Simulation summary

formula, space group, system, theory, remark, result
Nb, -, "point defect Cr_{Nb}, on 1 of 32 sublattice sites", BLYP, doubtful: it includes the strain energy of another functional's geometry, ΔE_sub 0.41 eV
Zr2Ti2C3 (001), "C2/m, no. 12", slab thickness = 15.8 Å, HSE06, doubtful: it includes the strain energy of another functional's geometry, surface energy γ 2.22 J/m2